Simulation summary

Q: What does LC-ωPBE give for Ca<sub>3</sub>PBr<sub>2</sub>Cl (P4/mmm)?
A: The ΔH<sub>mix</sub> relative to Ca<sub>3</sub>PBr<sub>3</sub> (Pm-3m) and Ca<sub>3</sub>PCl<sub>3</sub> (Pm-3m) is 4.478 meV per atom.